Calculated properties

| crystal | space group | case | functional | result | experiment |
|---|---|---|---|---|---|
| OsZn2H6 | Fm-3m | - | r²SCAN | D_calc 7.88 g/cm3; energy above the convex hull of competing phases 64 meV per atom; cohesive energy (E_coh) 2.74 eV atom⁻¹ | - |
| AlGaSeS2 | No. 164 | - | optB86b-vdW | D_calc 3.74 g/cm3; energy above the convex hull of competing phases 43 meV per atom | - |
| Ca3H2CO4 | C2 | - | r²SCAN | D_calc 3.05 g/cm3; energy above the convex hull of competing phases 157 meV per atom; cohesive energy (E_coh) 5.13 eV atom⁻¹ | - |
| SnCuY | No. 186 | - | r²SCAN | D_calc 6.98 g/cm3; energy above the convex hull of competing phases -73 meV per atom; cohesive energy (E_coh) 4.42 eV atom⁻¹; electronic density of states at the Fermi level N(EF) 0.12 per eV per atom | - |
| Pa3Np | Pm-3m | - | GGA-PBE | D_calc 15.80 g/cm3; cohesive energy (E_coh) 6.40 eV atom⁻¹; electronic density of states at the Fermi level N(EF) 1.686 per eV per atom | - |
| Ni2NdGe2 | No. 139 | - | r²SCAN | D_calc 8.11 g/cm3; energy above the convex hull of competing phases -65 meV per atom; electronic density of states at the Fermi level N(EF) 0.66 per eV per atom | - |
| CdHg2MgS4 | No. 115 | - | r²SCAN | D_calc 5.53 g/cm3; energy above the convex hull of competing phases 27 meV per atom; cohesive energy (E_coh) 2.66 eV atom⁻¹ | - |
| ThNa2P2 | No. 164 | - | GGA-PBE | D_calc 4.56 g/cm3; energy above the convex hull of competing phases -6 meV per atom; cohesive energy (E_coh) 3.96 eV atom⁻¹ | - |
| ThGeTe | P4/nmm | - | r²SCAN | D_calc 8.67 g/cm3; cohesive energy (E_coh) 5.13 eV atom⁻¹; electronic density of states at the Fermi level N(EF) 0.209 per eV per atom | ThGeTe (tetragonal): density 8.97 g/cm³ (powder, X-ray density) |
| Th5N6H2 | No. 166 | - | r2SCAN+rVV10 | D_calc 9.98 g/cm3; energy above the convex hull of competing phases 19 meV per atom; cohesive energy (E_coh) 6.71 eV atom⁻¹ | - |
| BaGe2Cl6 | No. 12 | - | vdW-DF-cx | D_calc 3.17 g/cm3; energy above the convex hull of competing phases 30 meV per atom | - |
| ThPt6B2 | R-3m | - | r²SCAN | D_calc 16.80 g/cm3; energy above the convex hull of competing phases 31 meV per atom; cohesive energy (E_coh) 6.55 eV atom⁻¹; electronic density of states at the Fermi level N(EF) 0.20 per eV per atom | - |
| HgSrK2F6 | No. 14 | - | r²SCAN | D_calc 4.42 g/cm3; cohesive energy (E_coh) 3.84 eV atom⁻¹ | - |
| ZnSmPO | No. 166 | - | r²SCAN | D_calc 6.32 g/cm3; energy above the convex hull of competing phases -79 meV per atom | - |
| RuThTe | No. 129 | - | r2SCAN+rVV10 | D_calc 9.62 g/cm3; energy above the convex hull of competing phases 344 meV per atom; cohesive energy (E_coh) 5.77 eV atom⁻¹; electronic density of states at the Fermi level N(EF) 0.42 per eV per atom | - |
| Pd2Mg2Ac | No. 139 | - | r²SCAN | D_calc 7.22 g/cm3; energy above the convex hull of competing phases -13 meV per atom; cohesive energy (E_coh) 3.71 eV atom⁻¹; electronic density of states at the Fermi level N(EF) 0.41 per eV per atom | - |
| MnBrCl | C2/m | - | r2SCAN+rVV10 | D_calc 3.83 g/cm3; energy above the convex hull of competing phases 3 meV per atom | - |
| Pd3Rb2S4 | No. 69 | - | r²SCAN | D_calc 4.57 g/cm3; energy above the convex hull of competing phases -67 meV per atom; cohesive energy (E_coh) 3.71 eV atom⁻¹ | - |
| Sn2Au10Ba5K3 | No. 166 | NM calculation | GGA-PBE | D_calc 7.18 g/cm3; cohesive energy (E_coh) 3.06 eV atom⁻¹; electronic density of states at the Fermi level N(EF) 0.51 per eV per atom | - |
| YNaCl4 | No. 13 | - | r2SCAN+rVV10 | D_calc 2.64 g/cm3; energy above the convex hull of competing phases 9 meV per atom; cohesive energy (E_coh) 4.30 eV atom⁻¹ | - |
| LiCN | No. 62 | - | r2SCAN+rVV10 | D_calc 1.17 g/cm3; energy above the convex hull of competing phases 324 meV per atom; cohesive energy (E_coh) 5.03 eV atom⁻¹ | density 1.0755 g/cm³ (orthorhombic) |
| BiLa2O4Cl | No. 123 | - | r²SCAN | D_calc 6.34 g/cm3; energy above the convex hull of competing phases 199 meV per atom; cohesive energy (E_coh) 5.54 eV atom⁻¹ | - |
| Zn3Tl2S4 | No. 72 | - | r²SCAN | D_calc 5.89 g/cm3; energy above the convex hull of competing phases 67 meV per atom; cohesive energy (E_coh) 3.00 eV atom⁻¹ | - |
| TaS2Cl2 | No. 2 | - | r2SCAN+rVV10 | D_calc 4.79 g/cm3; energy above the convex hull of competing phases 28 meV per atom; cohesive energy (E_coh) 4.65 eV atom⁻¹ | - |